DFT results

At the HSE06 level, oxygen vacancy in amorphous In–Al–Zn–O (In:Al:Zn = 3:1:2) (mean over 3 sites with 2 In + 1 Zn around the O site) (remark: a learned potential made the glass; probably too shallow; leaves out levels buried in the valence band; some of its traps are shallow in r2SCAN, and may ionise in a larger cell) shows a filled Kohn-Sham defect level relative to the conduction band minimum, charge 0 of -1.14 eV. According to r2SCAN, an O vacancy holding one H in amorphous In2O3 (in cells of 150 atoms) (mean over sites) (remark: a learned potential made the glass; not checked against measurements; leaves out levels buried in the valence band, so may be too shallow; some of its traps are shallow in r2SCAN, and may ionise in a larger cell) has a filled Kohn-Sham defect level relative to the conduction band minimum, charge -1 of 0.10 eV.